Calculated properties

crystal & case & functional & Ga-Br distance in the product between the atoms that were meant to bond [Å] \\
\hline
(10-10) surface of GaN with one NH₂ bonded to each outermost gallium atom and one H to each outermost nitrogen atom & etch step *Ga + *NH2 + HBr(g) → *Ga-Br + NH3(g) (HBr turning NH2 into NH3), supercell cross-section 0.99 nm² & r²SCAN+rVV10 & 3.90 \\